DFT results

Mg2Pd3O8 (#186), point defect V_Mg^{0} (6-fold site), 26-atom cell by SCAN (remark: doubtful: the moment doesn't fit the electron count, so bands are partly filled on this k-mesh) → net μ_spin per cell 0.743 Bohr magnetons, largest atomic spin magnetic moment 0.135 Bohr magnetons
Pb2Si3CGe4 (#8) by GGA-PBE → density 6.097 g/cm³, mean distance to the closest neighbouring atom 2.387 Å, unit cell dimension a 22.15 Å, cell length b 3.105 Å, unit cell dimension c 6.461 Å, angle between the a and c axes of the conventional cell 100.7 degrees
2H-WTe2 (P63/mmc) by optB88-vdW → average electron effective mass 0.44 mₑ
SnBiSbTe4 (#160) by HSE → computed Eg 0.49 eV